Simulation summary

When the etch step (*O)4Si + HCl(g) → (*O)3SiCl + *OH (HCl breaking the Si-O back bond) on bare α-quartz SiO2(0001), closed by siloxane bridges (1.44 nm² cell) is calculated with r2SCAN+rVV10 (remark: not checked against measurements), the binding energy of the reactant to the surface (negative if bound) is -0.22 eV and the relative energy of the product (separated reactants = 0) is -0.54 eV.
When the reaction Si3H8(g) → Si3H7* + H* (dissociative adsorption) at neighbouring atoms of two dimers in one row (bare Ge and bare Ge) on unpassivated, adsorbate-free Ge(001) surface, 2×1 (surface cell area 2.56 nm²) is calculated with HSE06-D3(BJ)//r2SCAN+rVV10 (remark: not checked against measurements), the binding energy before reaction (negative if bound) is -1.09 eV and the product energy referenced to the separated reactants is -2.01 eV.
When the reaction C2H4(g) → C2H4* (addition to dangling bonds; one C atom bonds to the bare site) at a bare C atom on otherwise H-terminated diamond (110) surface (neighbouring C capped by H, 1.07 nm² simulation cell) is calculated with rev-vdW-DF2//r2SCAN+rVV10 (remark: not checked against measurements), the binding energy before reaction (negative if bound) is -0.21 eV and the product energy referenced to the separated reactants is 0.04 eV.
When the reaction PH3(g) → PH2* + H* (dissociative adsorption; PH2 goes to the Al atom and H to the As atom) at two bonded surface atoms (bare Al and bare As) on clean GaAs (110) facet (surface cell area 1.35 nm²) is calculated with HSE06-D3(BJ)//r2SCAN+rVV10 (remark: not checked against measurements), the binding energy before reaction (negative if bound) is -1.16 eV and the product energy referenced to the separated reactants is -0.89 eV.
We ran r2SCAN+rVV10 on the etch step (*Si)SiF3 + Br(g) → *Si• + SiBrF3(g) (Br• breaking the last Si-Si back bond; once the site has reacted with 2 F2) on Si(111), with one F on each top Si atom (1.15 nm² cell) (remark: not checked against measurements; an adsorbed atom starts beneath the surface; without the halogen atom's spin-orbit coupling) and found that its initial-state adsorption energy E_ads (negative values indicate binding) is -0.13 eV, its ΔE_rxn (separated reactants → separated products) is -2.12 eV and its energy of reaction from the isolated reactants to the adsorbed products, without desorption is -2.54 eV.
When the reaction PH3(g) → PH2* + H* (dissociative adsorption) at the two atoms of one dimer (bare Si and bare Si) on otherwise H-covered 2×1 surface of 3C-SiC(001) (surface cell area 1.52 nm²) is calculated with r2SCAN+rVV10 (remark: not checked against measurements), the binding energy before reaction (negative if bound) is -1.19 eV and the product energy referenced to the separated reactants is -3.26 eV.
When the reaction CBr4(g) → CBr3* + Br* (dissociative adsorption; CBr3 goes to the Sb atom and Br to the In atom) at two bonded surface atoms (bare In and bare Sb) on clean InSb (110) facet (surface cell area 1.80 nm²) is calculated with RPBE//r2SCAN+rVV10 (remark: not checked against measurements), the binding energy before reaction (negative if bound) is 0.07 eV and the product energy referenced to the separated reactants is -1.02 eV.
When the ligand transfer F* + Si(CH3)4 → CH3* + SiF(CH3)3, which hands CH3 to a top In atom (originally bonded to 3 O and 3 F) on fluorinated (111)-oriented slab of bixbyite In2O3 with 3.4 × 10¹⁴ fluorine atoms per cm² (surface unit cell of 1.78 nm²) is calculated with r2SCAN+rVV10 (remark: not checked against measurements; the reagent may bind far more strongly at the surface's O), the initial-state adsorption energy E_ads (negative values indicate binding) is -0.39 eV.
We ran r2SCAN+rVV10 on the reaction Cl(g) + H* → HCl(g) (abstraction by a radical) at a surface C atom on diamond(111) covered with H (surface cell area 0.88 nm²) (remark: not checked against measurements) and found that its binding energy before reaction (negative if bound) is -1.23 eV and its ΔE_rxn from the separated reactants to the separated products is -0.21 eV.
When the reaction SiCl4 → SiCl3* + Cl* (dissociative adsorption) on bare Cu(111) (0.88 nm² cell) is calculated with RPBE//r2SCAN+rVV10 (remark: not checked against measurements), the binding energy before reaction (negative if bound) is 0.35 eV and the product energy referenced to the separated reactants is 0.32 eV.
We ran ωB97M-V//r2SCAN+rVV10 on the ligand transfer F* + SiBr4 → Br* + SiFBr3, which hands Br to a top Mg atom (originally bonded to 5 F) on MgF2(110) (1.58 nm² cell) (remark: not checked against measurements) and found that its initial-state adsorption energy E_ads (negative values indicate binding) is -0.76 eV and its energy of reaction from the isolated reactants to the adsorbed products, without desorption is -0.64 eV.
We ran ωB97M-V//r2SCAN+rVV10 on the etch step SOCl2(g) → Cl (on 1 Hf) + SOCl (on 1 Hf and 1 O), with the surface's O-Hf formed, and Hf-O parted (SOCl2 breaking its S-Cl bond) on clean a-HfO2 (surface unit cell of 1.19 nm²) (remark: not checked against measurements; one patch of a glass that a learned potential made) and found that its initial-state adsorption energy E_ads (negative values indicate binding) is -1.44 eV and its energy of reaction, separated reactants to product is -3.16 eV.